| crystal | theory | remark | log10 k_des (s⁻¹) at 200 °C | log10 k_des (s⁻¹) at 300 °C | log10 k_des (s⁻¹) at 400 °C |
|---|---|---|---|---|---|
| AlBr2Cl adsorbed on Al-terminated D023-ZrAl3(110) | detailed balance with unit sticking on optB88-vdW//rev-vdW-DF2 | the same calculation in rev-vdW-DF2 missed its lab check on binding energies | -6.5 | -2.4 | 0.4 |
| CH2CO adsorbed on Rh(100) | detailed balance with unit sticking on RPBE//rev-vdW-DF2 | the same calculation in rev-vdW-DF2 missed its lab check on binding energies | 5.8 | 7.9 | 9.4 |
| cyclo[CH2CH2CH2CH2CH2](ads) on Ni2Al3(10-11), Al-terminated | detailed balance with unit sticking on r²SCAN+rVV10//rev-vdW-DF2 | the same calculation in rev-vdW-DF2 missed its lab check on binding energies | 11.5 | 12.1 | 12.5 |
| adsorbed cyclo[CH2CH2CH2CH2CH2] on θ-phase CuAl2(101) with Al/Cu termination | detailed balance with unit sticking on r²SCAN+rVV10//rev-vdW-DF2 | the same calculation in rev-vdW-DF2 missed its lab check on binding energies | 11.9 | 12.5 | 12.8 |